According to r2SCAN molecular dynamics, the recoil ejection of H2O from the surface of HCl-dosed clean amorphous HfO₂, 7.5 HCl/nm² (single trajectory, 0.671 eV kick to the whole H₂O along the outward normal, not covalently bound, O 0.14 Å below the topmost atom, 1.19 nm² surface cell at 0 K) (remark: may be off, as the trajectory didn't conserve energy well; a learned potential made the glass) has a maximum substrate atom displacement at the moment of H₂O escape of 0.34 Å.